Calculated properties

Calculations on Tl5Cd8Te5F11 (P-4m2) (carriers: holes) with DFT-HSE06 (remark: or more) yield a HSE06-calculated hole mass m_h along the highest-mass direction of 50 m_e.